Task: estimate the PBEsol result for WV2 (Fd-3m, No. 227).
Answer: volume 14 Å³ per atom